Simulation summary

Within rev-vdW-DF2//r2SCAN+rVV10, the reaction Ru(dmbd)(CO)2* + H2 → Ru(dmbd)(CO)(H2)* + CO on amorphous MoO3 with 4.1 OH per nm² (a model of molybdenum's native oxide), carrying the product of Ru(dmbd)(CO)3 → Ru(dmbd)(CO)2* + CO (1.46 nm² cell) (remark: not checked against measurements; from a constrained structure, not a true saddle; its electronic state is in doubt; one patch of a glass that a learned potential made; the precursor's own reaction is doubtful) is found to have an activation barrier (from the adsorbed state) of 1.09 eV and a transition-state energy (relative to the separated reactants) of 1.24 eV.
The reaction C6H15O3Si* → C6H14O3Si + H* at a full inhibitor layer of trimethoxy(propyl)silane (bound by Si(nPr)(OMe)3 → SiC6H15O3* + ½ H2; 1.9 per nm²) on clean Ru(0001) surface (1.57 nm² cell) was studied in r2SCAN+rVV10 (remark: this method missed its lab check on layers' densities and losses), where its activation barrier equals 0.68 eV, its reaction energy (to the adsorbed products) equals -0.10 eV, its reaction energy (to the separated products) equals 2.07 eV and its desorption energy of the gaseous product equals 2.17 eV.
Within rev-vdW-DF2//r2SCAN+rVV10, the reaction C6H6N* + H* → aniline at a full inhibitor layer of aniline (bound by aniline + OH* → C6H6N* + H2O; 4.9 per nm²) on ZnO(0001) (wurtzite, hydroxylated, bridging OH 5.6/nm²) (1.44 nm² cell) (remark: r2SCAN+rVV10 missed its lab check on layers' densities and losses; the initial surface has a lower form; the polar slab has an unscreened field) is found to have an activation barrier of 1.63 eV, a reaction energy (to the adsorbed products) of 0.87 eV and a reaction energy (to the separated products) of 1.54 eV.
Within ωB97M-V//r2SCAN+rVV10, the reaction Si-H* + RuCp2 → Si-Ru(C5H5)* + CpH (RuCp2 = bis(cyclopentadienyl)ruthenium) on (0001)-oriented β-Si3N4 surface exposing 6.0 Si-H sites/nm² and 6.0 NH sites/nm² (1.50 nm² cell) (remark: r2SCAN+rVV10 missed its lab check on barriers; a lower path may exist) is found to have an activation barrier (from the adsorbed state) of 3.10 eV and a transition-state energy (relative to the separated reactants) of 2.35 eV.
The reaction Cl* + Hf(OtBu)4 → OtBu* + HfCl(OtBu)3 (Hf(OtBu)4 = tetrakis(tert-butoxo)hafnium) on chlorinated m-HfO2(-111) (2.3 terminal Cl/nm², 6.9 bridging Cl/nm²) (1.31 nm² cell) was studied in optB88-vdW//r2SCAN+rVV10 (remark: r2SCAN+rVV10 missed its lab check on barriers; a higher saddle may lie on the way; crowded by its periodic images; includes the strain of a crowded layer), where its activation barrier (from the adsorbed state) equals 2.01 eV and its transition-state energy (relative to the separated reactants) equals 0.73 eV.
The reaction C6H15Si* + H2 → C6H16Si + H* at a full inhibitor layer of butyl(dimethylamino)dimethylsilane (bound by SiMe2(nBu)(NMe2) + H* → SiC6H15* + C2H7N; 2.7 per nm²) on amorphous Al2O3 with 7.2 OH per nm² (1.11 nm² cell) was studied in rev-vdW-DF2//r2SCAN+rVV10 (remark: r2SCAN+rVV10 missed its lab check on layers' densities and losses; one patch of a glass that a learned potential made; the slab has a lower form), where its activation barrier (from the adsorbed state) equals 2.30 eV, its transition-state energy (relative to the separated reactants) equals 2.25 eV, its reaction energy (from the separated reactants to the adsorbed products) equals 0.93 eV, its reaction energy (from the separated reactants to the separated products) equals 1.55 eV and its desorption energy of the gaseous product equals 0.62 eV.
The reaction Ru(tmm)(CO)3 → Ru(CO)3* + tmm* (Ru(tmm)(CO)3 = tricarbonyl(trimethylenemethane)ruthenium) on Mo(110), with half a layer of O in threefold hollows (2×1) (1.12 nm² cell) was studied in RPBE//r2SCAN+rVV10 (remark: r2SCAN+rVV10 missed its lab check on barriers; a lower, reacted state exists; crowded by its periodic images), where its activation barrier (from the adsorbed state) equals 0.81 eV.
Within optB88-vdW//r2SCAN+rVV10, the reaction Si-H* + Hf(NEtMe)4 → Si-Hf(NEtMe)3* + HNEtMe (Hf(NEtMe)4 = tetrakis(ethylmethylamido)hafnium) on Si(110), with one H on each top Si atom (1.25 nm² cell) (remark: r2SCAN+rVV10 missed its lab check on barriers; a higher saddle may lie on the way; crowded by its periodic images) is found to have an activation barrier (from the adsorbed state) of 0.78 eV.